Ti3SbGa2N2 in P3m1 / DFT-r2SCAN / formation energy from the elements -0.86 eV/atom